Calculated properties

Calculations on the point defect Os_Si in beta-Si3N4 (P63/m) (charge +2, spin 1, about Cs symmetry, nucleus: Os with 4 N at 1.81 to 1.89 Å, part of the defect and with the most spin) with PBEsol on HSE06 geometries (remark: transition-metal guests' couplings missed their lab check; the ground state is unsure; the orbital term is left out, and may be large; the isotropic part lacks core polarization) yield a ¹⁸⁹Os anisotropic hyperfine parameter b (A∥ = a + 2b) of -19.3 MHz.
Calculations on the point defect Os_Mg in B1 MgO (charge +3, spin 3/2, about Oh symmetry, nucleus: Os with 6 O at 1.96 to 1.97 Å, part of the defect and with the most spin) with r2SCAN on HSE06 geometries (remark: transition-metal guests' couplings missed their lab check; the orbital term is left out, and may be large; the isotropic part lacks core polarization; in a test radical the isotropic part was over 25% off the all-electron value) yield a ¹⁸⁹Os anisotropic hyperfine parameter b (A∥ = a + 2b) of 0.00 MHz.
Calculations on the point defect Os_Zn in B4 ZnO (charge +3, spin 1/2, about Cs symmetry, nucleus: Os with 5 O at 1.79 to 2.07 Å, part of the defect and with the most spin) with HSE06 hybrid DFT (remark: transition-metal guests' couplings missed their lab check; the orbital term is left out, and may be large; the isotropic part lacks core polarization; in a test radical the isotropic part was over 25% off the all-electron value) yield a ¹⁸⁹Os anisotropic hyperfine parameter b (A∥ = a + 2b) of -79.7 MHz.
Calculations on Os on Si's site in alpha-quartz SiO2 (P3221) (charge -1, spin 3/2, about C2 symmetry, nucleus: Os with 4 O at 1.93 to 1.94 Å, part of the defect and with the most spin) with PBEsol on HSE06 geometries (remark: transition-metal guests' couplings missed their lab check; the orbital term is left out, and may be large; the isotropic part lacks core polarization) yield a ¹⁸⁹Os anisotropic hyperfine parameter b (A∥ = a + 2b) of -11.1 MHz.
With DD-PBE0 on HSE06 geometries, we obtain for the point defect Os_In in bixbyite In2O3 (charge +2, spin 3/2, on the In site with 6 O at a mean 2.18 Å, about S6 symmetry, nucleus: Os with 6 O at 1.97 to 1.98 Å, part of the defect and with the most spin) (remark: transition-metal guests' couplings missed their lab check; the orbital term is left out, and may be large; the isotropic part lacks core polarization) a ¹⁸⁹Os anisotropic hyperfine parameter b (A∥ = a + 2b) of 2.91 MHz.